Within DFT-PBE, substitutional I in Se (space group P3₁21) ((0001)-oriented, in-plane biaxial strain of -1%, 1 of 27 sites doped) (remark: doubtful: it includes the strain energy of another functional's geometry) is found to have a ΔE_sub of 0.51 eV. Within SevenNet-l3i5 (machine-learned potential), S substituting for F in InH2F (space group P4/mmm) (1 in 8) is found to have a ΔE_sub of 4.25 eV. Within DFT-PBEsol, Si replacing P (site 2 of 5) in ordered Ga₀.₅Al₀.₅P₀.₆₂₅As₀.₃₇₅ (space group Cm) (on 1 of 10 sublattice sites) is found to have a ΔE_sub of 2.01 eV. Within PBEsol+D3(BJ), Bi replacing Ge (next to 1 Ge and 3 Sn) in SnGeSi (space group P3m1) (on 1 of 8 sublattice sites) (remark: doubtful: it includes the strain energy of another functional's geometry) is found to have a ΔE_sub of 1.08 eV. I replacing S (site 3 of 3) in ordered WS₁.₅Se₀.₅ (space group P3m1) (on 1 of 12 sublattice sites) was studied in PET-OMat-S (machine-learned potential) (remark: doubtful: it includes the strain energy of another functional's geometry), where its ΔE_sub equals 1.92 eV. Within DFT-PBEsol, Cr replacing Sn in kesterite-type SnZnCu₂S₄ (on 1 of 4 sublattice sites) is found to have a ΔE_sub of 0.08 eV. Within PET-OMat-S (machine-learned potential), Fe replacing Co (6-fold site) in Co₃S₄ (space group I4₁/amd) (on 1 of 12 sublattice sites) (remark: doubtful: the cells may differ in a second way, such as a distortion that only some of them made, so their differences needn't come from the stated change) is found to have a ΔE_sub of 0.12 eV. Within RPBE, Pb replacing La in CuLaOSe (space group P4/nmm) (on 1 of 8 sublattice sites) (remark: doubtful: it includes the strain energy of another functional's geometry) is found to have a ΔE_sub of 5.50 eV. Nb replacing Sn (site 1 of 2) in LiSbSn₂O₆ (space group R3) (on 1 of 6 sublattice sites) was studied in rev-vdW-DF2, where its ΔE_sub equals -3.24 eV. Within rev-vdW-DF2, Nb replacing Mo in ordered W₀.₅Mo₀.₅S₂ (space group P6̄m2) (on 1 of 4 sublattice sites) is found to have a ΔE_sub of -0.52 eV. Te replacing S (next to 6 Cd) in ordered Mg₀.₂₅Cd₀.₇₅S (space group P2₁/m) (on 1 of 16 sublattice sites) was studied in DFT-PBE (remark: doubtful: it includes the strain energy of another functional's geometry), where its ΔE_sub equals 0.92 eV. Zr replacing Al in Al₂YN₃ (space group P3̄m1) (on 1 of 8 sublattice sites) was studied in WC (remark: doubtful: it includes the strain energy of another functional's geometry), where its ΔE_sub equals -1.21 eV.